Na5Se4Tl (#11) by r²SCAN+rVV10 → electric field gradient V_zz at Tl -4.34 ×10²¹ V/m², EFG asymmetry parameter η at the Tl site 0.58
Ag2AlZn4 (#166) by DFT-r2SCAN → bare conduction-electron plasma energy E_p 7.43 eV, lowest of the three principal unscreened plasma energies 7.00 eV, energy of the lowest plasmon mode 11.25 eV, Q_LSP (−ε′/ε″) at 633 nm 2.0, absorptance averaged over the solar spectrum in the opaque limit 14 %, daylight transmittance of a 10 nm film 16 %
CaLa2Rh4Sb3 (#115) by DFT-r2SCAN → ΔE_f -0.92 eV per atom
Cr3Cu2HfSe8 (#166) by DFT-HSE06 → computed energy gap 0.00 eV
BaK2Se4Th (#10) by DFT-HSE06 → computed energy gap 2.72 eV
Ti2NbPd (P4/mmm) by DFT-r2SCAN → bare conduction-electron plasma energy E_p 5.09 eV, lowest of the three principal unscreened plasma energies 4.00 eV, energy of the lowest plasmon mode 10.67 eV, Q_LSP (−ε′/ε″) at 633 nm 0.37, absorptance averaged over the solar spectrum in the opaque limit 35 %, daylight transmittance of a 10 nm film 22 %
Sr5Al3F19 (I4/m) by DFT-r2SCAN → electron mass m* in the basal (ab) plane 0.56 m₀, m_e* along c 0.59 m₀
C6H8CoO4 (#13) by r²SCAN+rVV10 → shortest H–C bond length 1.09 Å, shortest C–O bond length 1.26 Å, shortest Co–O bond length 1.94 Å